DFT results

compound  space group  case  theory  remark  smallest-magnitude principal value of the ²⁹Si hyperfine tensor [MHz]  intermediate-magnitude principal value of the ²⁹Si hyperfine tensor [MHz]  largest-magnitude principal value of the ²⁹Si hyperfine tensor [MHz]
diamond cubic Si  Fd-3m  interstitial C next to interstitial O, charge +1, spin 1/2, about Cs symmetry, nucleus: Si with 1 C at 1.81 Å and 3 Si at 2.34 to 2.39 Å, 1.81 Å from the atom with the most spin  HSE  sensitive to the k-mesh; rough, as it's sensitive to the k-mesh; the isotropic part lacks core polarization  27.1  30.2  32.6
4H-SiC  P63mc  interstitial N, 4H polytype, charge 0, spin 1/2, about Cs symmetry, nucleus: Si with 4 C at 1.85 to 1.89 Å, 4.4 Å from the atom with the most spin, mean of 2 alike  HSE  the isotropic part lacks core polarization  -11.5  -11.5  -15.6
alpha-quartz SiO2  P3221  C on O's site next to interstitial H, charge 0, spin 1/2, about C1 symmetry, nucleus: Si with 3 O at 1.61 to 1.62 Å and 1 C at 1.80 Å, 1.8 Å from the atom with the most spin, mean of 2 alike  HSE  the isotropic part lacks core polarization  46.2  50.8  52.9
β-Si₃N₄  -  Cr_Si defect, charge -1, spin 3/2, about Cs symmetry, nucleus: Si with 4 N at 1.68 to 1.75 Å, 3.01 Å from the atom with the most spin  HSE  the isotropic part lacks core polarization  -4.52  -4.91  -6.83